Calculated properties

cubic Ba3CdF8 (space group Pm-3m, no. 221)
functional: DFT-PBEsol
remark: doubtful: the cell and its end members may not have kept one structure
alloy formation enthalpy from the Fm-3m parent compounds CdF2 and BaF2: 48.10 meV per atom